When Ti2GaSi in Pmma is calculated with DFT-r2SCAN, the formation energy from the elements is -0.6 eV atom⁻¹.